Computed values

LuAl (space group Pm3̄m), +1.6% uniaxial strain along [001] | r2SCAN | ρ_calc 7.849 g/cm3 | mean nearest-neighbour (NN) spacing 3.028 Å | shortest Al nearest-neighbour distance 3.028 Å | longest Al bond length in the first coordination shell 3.028 Å | ⟨ε⊥⟩ -0.645 %
PtNi₃O₆ (space group R3), +1% biaxial strain in the (0001) plane | PBEsol | lowest Γ-point phonon frequency excluding acoustic modes (imaginary reported as negative) 175.5 cm-1